DFT results

Crystal & Space group & System & Theory & Remark & Result & observed \\
\hline
TiSe & - & (100) film, about 10 Å thick, with S for the outermost Se & PBE & - & density of states within about 0.2 eV of the Fermi energy 0.800 states/eV per atom & - \\
NaMnSb & P4/nmm & - & MS2 & - & max. atomic spin moment ms 3.838 μB & ordered moment 4.08 μB (PbFCl type, for Mn, extrapolated to 0 K) \\
SiCO₄ & Cc & - & PBE & doubtful & hole conductivity effective mass (directional harmonic mean) 4.200 m_e & - \\
MoCrAl & I4mm & - & PBEsol & - & Debye temperature ΘD from the average sound velocity 510.7 K & - \\
Mg2Zn3O5 & Cm & Ga substituting for Zn (site 2 of 3), 1 in 9 & SCAN & doubtful: it includes the strain energy of another functional's geometry & ΔE_sub 0.34 eV & - \\
Al₆As₅Sb & P3m1 & - & HSE06 & - & theoretical widest DOS gap near the Fermi level EF 1.296 eV; theoretical energy separation between the highest filled and lowest empty states 1.296 eV & - \\
GaAlO3 & R-3 & Cd substituting for Ga, 1 in 8 & PBEsol & - & cell length a 4.924 angstrom; c lattice constant 13.36 angstrom; mean dopant–neighbour distance over the 6 closest atoms 2.196 angstrom; volume change per atom 2.366 % & - \\
Sc2TaNbO8 & Immm & (001) surface, 3.4 Å film & PBEsol & - & electron affinity (EA) 4.25 eV & - \\
Pb3BrCl5 & - & sheet & PBE & - & theoretical energy band gap 2.98 eV & - \\
Ta₂NbGe₃Si₃ & C2 & - & MACE-MPA-0 (machine-learned potential) & - & cell volume per atom 15.3 Å³/atom & - \\
In₃Se₂S & Cm & two-dimensional crystal, 1 ML & PBE+D3(BJ) & - & cleaving energy 0.31 J/m² & - \\
Pt₃S₂Se₄ & C2/m & two-dimensional crystal, 1 ML & LDA & - & electron affinity (EA) 4.63 eV & - \\